Calculated properties

| crystal | symmetry | functional | result |
|---|---|---|---|
| Hf1 K2 S3 | P6_3/mcm, no. 193 | r²SCAN with spin-orbit coupling | spin splitting at the valence edge in r2SCAN 0.000 meV; Rashba coefficient of the valence edge in r2SCAN 0.00 eV Å; spin splitting at the conduction edge in r2SCAN 0.000 meV; Rashba coefficient of the conduction edge in r2SCAN 0.00 eV Å; valley splitting of the valence edge in r2SCAN 0.000 meV |
| Cs3PtF | R-3c | r²SCAN with spin-orbit coupling | spin splitting at the valence edge in r2SCAN 0.000 meV; Rashba coefficient of the valence edge in r2SCAN 0.00 eV Å; spin splitting at the conduction edge in r2SCAN 0.000 meV; Rashba coefficient of the conduction edge in r2SCAN 0.00 eV Å; valley splitting of the valence edge in r2SCAN 0.000 meV |
| Bi1 Ga1 O3 | Cm, no. 8 | r²SCAN with spin-orbit coupling | spin splitting at the valence edge in r2SCAN 20 meV; Rashba coefficient of the valence edge in r2SCAN 0.37 eV Å; share of the valence edge's spins on one axis in r2SCAN 75 %; overall share of the valence edge's spins on one axis in r2SCAN 64 %; spin splitting at the conduction edge in r2SCAN 15 meV |
| F5 Pb1 Sb1 | Amm2, no. 38 | r²SCAN with spin-orbit coupling | spin splitting at the valence edge in r2SCAN 0.000 meV; Rashba coefficient of the valence edge in r2SCAN 0.04 eV Å; spin splitting at the conduction edge in r2SCAN 337 meV; valley splitting of the valence edge in r2SCAN 0.000 meV |
| Tl2SiTe3 | P-1 | r²SCAN with spin-orbit coupling | spin splitting at the valence edge in r2SCAN 0.000 meV; Rashba coefficient of the valence edge in r2SCAN 0.00 eV Å; spin splitting at the conduction edge in r2SCAN 0.000 meV; Rashba coefficient of the conduction edge in r2SCAN 0.00 eV Å; valley splitting of the valence edge in r2SCAN 0.000 meV |
| Au1 Cs3 Sn4 | Pmmn, no. 59 | r²SCAN with spin-orbit coupling | spin splitting at the valence edge in r2SCAN 0.000 meV; Rashba coefficient of the valence edge in r2SCAN 0.00 eV Å; spin splitting at the conduction edge in r2SCAN 0.000 meV; Rashba coefficient of the conduction edge in r2SCAN 0.00 eV Å; valley splitting of the valence edge in r2SCAN 0.000 meV |
| Br1 Cd1 Cl2 Cs1 | P4/mmm, no. 123 | r²SCAN with spin-orbit coupling | spin splitting at the valence edge in r2SCAN 0.000 meV; Rashba coefficient of the valence edge in r2SCAN 0.00 eV Å; spin splitting at the conduction edge in r2SCAN 0.000 meV; Rashba coefficient of the conduction edge in r2SCAN 0.00 eV Å; valley splitting of the valence edge in r2SCAN 0.000 meV |
| La1 Na3 Sb2 | P2_1/m, no. 11 | r²SCAN with spin-orbit coupling | spin splitting at the valence edge in r2SCAN 0.000 meV; Rashba coefficient of the valence edge in r2SCAN 0.00 eV Å; spin splitting at the conduction edge in r2SCAN 0.000 meV; Rashba coefficient of the conduction edge in r2SCAN 0.00 eV Å; valley splitting of the valence edge in r2SCAN 0.000 meV |
| CsRa2Br5 | I4/mcm | r²SCAN with spin-orbit coupling | spin splitting at the valence edge in r2SCAN 0.000 meV; Rashba coefficient of the valence edge in r2SCAN 0.00 eV Å; spin splitting at the conduction edge in r2SCAN 0.000 meV; Rashba coefficient of the conduction edge in r2SCAN 0.00 eV Å; valley splitting of the valence edge in r2SCAN 0.000 meV |
| Ca3 Pb1 Se4 | Pm-3m, no. 221 | r²SCAN with spin-orbit coupling | spin splitting at the valence edge in r2SCAN 0.000 meV; Rashba coefficient of the valence edge in r2SCAN 0.00 eV Å; spin splitting at the conduction edge in r2SCAN 0.000 meV; Rashba coefficient of the conduction edge in r2SCAN 0.00 eV Å; valley splitting of the valence edge in r2SCAN 0.000 meV |
| IrTeBr | P63mc | r²SCAN with spin-orbit coupling | spin splitting at the valence edge in r2SCAN 237 meV; spin splitting at the conduction edge in r2SCAN 34 meV; valley splitting of the valence edge in r2SCAN 237 meV |
| Tl3VO4 | I-43m | r²SCAN with spin-orbit coupling | spin splitting at the valence edge in r2SCAN 0.000 meV; split-off energy of the conduction edge in r2SCAN 0.428 eV; spin splitting at the conduction edge in r2SCAN 0.000 meV; Rashba coefficient of the conduction edge in r2SCAN 0.00 eV Å; valley splitting of the valence edge in r2SCAN 0.000 meV |
| Ag1 As1 Br6 Fr2 | P4mm, no. 99 | r²SCAN with spin-orbit coupling | spin splitting at the valence edge in r2SCAN 0.000 meV; Rashba coefficient of the valence edge in r2SCAN 0.08 eV Å; share of the valence edge's spins on one axis in r2SCAN 50 %; overall share of the valence edge's spins on one axis in r2SCAN 50 %; spin splitting at the conduction edge in r2SCAN 1 meV |
| Cl6 Cs2 Po1 | Fm-3m, no. 225 | r²SCAN with spin-orbit coupling | spin splitting at the valence edge in r2SCAN 0.000 meV; Rashba coefficient of the valence edge in r2SCAN 0.00 eV Å; spin splitting at the conduction edge in r2SCAN 0.000 meV; Rashba coefficient of the conduction edge in r2SCAN 0.00 eV Å; valley splitting of the valence edge in r2SCAN 0.000 meV |
| ordered PbBr0.5Cl1.5 | Pmn2_1, no. 31 | r²SCAN with spin-orbit coupling | spin splitting at the valence edge in r2SCAN 23 meV; Rashba coefficient of the valence edge in r2SCAN 0.16 eV Å; spin splitting at the conduction edge in r2SCAN 61 meV; Rashba coefficient of the conduction edge in r2SCAN 0.40 eV Å; share of the conduction edge's spins on one axis in r2SCAN 98 % |
| As3 S6 Sb1 | P1, no. 1 | r²SCAN with spin-orbit coupling | spin splitting at the valence edge in r2SCAN 1 meV; Rashba coefficient of the valence edge in r2SCAN 0.06 eV Å; share of the valence edge's spins on one axis in r2SCAN 91 %; overall share of the valence edge's spins on one axis in r2SCAN 91 %; spin splitting at the conduction edge in r2SCAN 13 meV |
| Bi1 O7 Re1 Te1 | P2_1, no. 4 | r²SCAN with spin-orbit coupling | spin splitting at the valence edge in r2SCAN 3 meV; Rashba coefficient of the valence edge in r2SCAN 0.05 eV Å; share of the valence edge's spins on one axis in r2SCAN 64 %; overall share of the valence edge's spins on one axis in r2SCAN 64 %; spin splitting at the conduction edge in r2SCAN 66 meV |
| Bi2O2IBr | P4/nmm | r²SCAN with spin-orbit coupling | spin splitting at the valence edge in r2SCAN 0.000 meV; Rashba coefficient of the valence edge in r2SCAN 0.00 eV Å; spin splitting at the conduction edge in r2SCAN 0.000 meV; Rashba coefficient of the conduction edge in r2SCAN 0.00 eV Å; valley splitting of the valence edge in r2SCAN 0.000 meV |
| ordered Mg0.5Cd0.5Te | R3m, no. 160 | r²SCAN with spin-orbit coupling | spin splitting at the valence edge in r2SCAN 0.000 meV; Rashba coefficient of the valence edge in r2SCAN 0.01 eV Å; spin splitting at the conduction edge in r2SCAN 2 meV; Rashba coefficient of the conduction edge in r2SCAN 0.22 eV Å; share of the conduction edge's spins on one axis in r2SCAN 50 % |
| ordered Mg0.8Cd0.2Te | R3m, no. 160 | r²SCAN with spin-orbit coupling | spin splitting at the valence edge in r2SCAN 0.000 meV; Rashba coefficient of the valence edge in r2SCAN 0.00 eV Å; spin splitting at the conduction edge in r2SCAN 2 meV; Rashba coefficient of the conduction edge in r2SCAN 0.26 eV Å; share of the conduction edge's spins on one axis in r2SCAN 50 % |
| O8 V2 W1 | C2, no. 5 | r²SCAN with spin-orbit coupling | spin splitting at the valence edge in r2SCAN 0.000 meV; Rashba coefficient of the valence edge in r2SCAN 0.00 eV Å; spin splitting at the conduction edge in r2SCAN 28 meV; Rashba coefficient of the conduction edge in r2SCAN 0.34 eV Å; share of the conduction edge's spins on one axis in r2SCAN 70 % |
| At2 Hg3 Te2 | R-3m, no. 166 | r²SCAN with spin-orbit coupling | spin splitting at the valence edge in r2SCAN 0.000 meV; Rashba coefficient of the valence edge in r2SCAN 0.00 eV Å; spin splitting at the conduction edge in r2SCAN 0.000 meV; Rashba coefficient of the conduction edge in r2SCAN 0.00 eV Å; valley splitting of the valence edge in r2SCAN 0.000 meV |
| K2Pd3Te4 | Fmmm | r²SCAN with spin-orbit coupling | spin splitting at the valence edge in r2SCAN 0.000 meV; Rashba coefficient of the valence edge in r2SCAN 0.00 eV Å; spin splitting at the conduction edge in r2SCAN 0.000 meV; Rashba coefficient of the conduction edge in r2SCAN 0.00 eV Å; valley splitting of the valence edge in r2SCAN 0.000 meV |
| Cs3 Li1 Pb5 | I4mm, no. 107 | r²SCAN with spin-orbit coupling | spin splitting at the valence edge in r2SCAN 17 meV; spin splitting at the conduction edge in r2SCAN 10 meV; Rashba coefficient of the conduction edge in r2SCAN 0.21 eV Å; share of the conduction edge's spins on one axis in r2SCAN 50 %; overall share of the conduction edge's spins on one axis in r2SCAN 50 % |
| AgI | Cm | r²SCAN with spin-orbit coupling | spin splitting at the valence edge in r2SCAN 0.000 meV; Rashba coefficient of the valence edge in r2SCAN 0.03 eV Å; spin splitting at the conduction edge in r2SCAN 0.000 meV; Rashba coefficient of the conduction edge in r2SCAN 0.14 eV Å; share of the conduction edge's spins on one axis in r2SCAN 56 % |
| Cs1 Rb2 Rh1 | Fm-3m, no. 225 | r²SCAN with spin-orbit coupling | spin splitting at the valence edge in r2SCAN 0.000 meV; Rashba coefficient of the valence edge in r2SCAN 0.00 eV Å; spin splitting at the conduction edge in r2SCAN 0.000 meV; Rashba coefficient of the conduction edge in r2SCAN 0.00 eV Å; valley splitting of the valence edge in r2SCAN 0.000 meV |
| Al1 F6 Tl3 | I4/mmm, no. 139 | r²SCAN with spin-orbit coupling | spin splitting at the valence edge in r2SCAN 0.000 meV; Rashba coefficient of the valence edge in r2SCAN 0.00 eV Å; spin splitting at the conduction edge in r2SCAN 0.000 meV; Rashba coefficient of the conduction edge in r2SCAN 0.00 eV Å; valley splitting of the valence edge in r2SCAN 0.000 meV |
| HP-Bi2O3 | - | r²SCAN with spin-orbit coupling | spin splitting at the valence edge in r2SCAN 3 meV; Rashba coefficient of the valence edge in r2SCAN 0.06 eV Å; share of the valence edge's spins on one axis in r2SCAN 50 %; overall share of the valence edge's spins on one axis in r2SCAN 50 %; spin splitting at the conduction edge in r2SCAN 7 meV |
| Ag1 Na1 Se2 Sn1 | Pmn2_1, no. 31 | r²SCAN with spin-orbit coupling | spin splitting at the valence edge in r2SCAN 4 meV; spin splitting at the conduction edge in r2SCAN 0.000 meV; Rashba coefficient of the conduction edge in r2SCAN 0.05 eV Å; valley splitting of the valence edge in r2SCAN 0.000 meV |
| LuAgTe2 | P-3m1 | r²SCAN with spin-orbit coupling | spin splitting at the valence edge in r2SCAN 0.000 meV; Rashba coefficient of the valence edge in r2SCAN 0.00 eV Å; spin splitting at the conduction edge in r2SCAN 0.000 meV; Rashba coefficient of the conduction edge in r2SCAN 0.00 eV Å; valley splitting of the valence edge in r2SCAN 0.000 meV |
| I6 K2 Pd1 | I4/m, no. 87 | r²SCAN with spin-orbit coupling | spin splitting at the valence edge in r2SCAN 0.000 meV; Rashba coefficient of the valence edge in r2SCAN 0.00 eV Å; spin splitting at the conduction edge in r2SCAN 0.000 meV; Rashba coefficient of the conduction edge in r2SCAN 0.00 eV Å; valley splitting of the valence edge in r2SCAN 0.000 meV |
| Sb2 Si1 Te2 Zn3 | P-4m2, no. 115 | r²SCAN with spin-orbit coupling | spin splitting at the valence edge in r2SCAN 10 meV; Rashba coefficient of the valence edge in r2SCAN 0.69 eV Å; spin splitting at the conduction edge in r2SCAN 2 meV; Rashba coefficient of the conduction edge in r2SCAN 0.32 eV Å; share of the conduction edge's spins on one axis in r2SCAN 50 % |